Within r2SCAN+rVV10, GeSb2S4 (R3m, rhombohedral) (-0.5% uniaxial deformation along [0001]) is found to have a mean ε_trans of 0.076 %.

Within GGA-PBEsol, AgCu3Ni2Sn2 (Amm2, orthorhombic) (remark: doubtful: it includes the strain energy of another functional's geometry) is found to have a ΔEf of -0.03 eV/atom.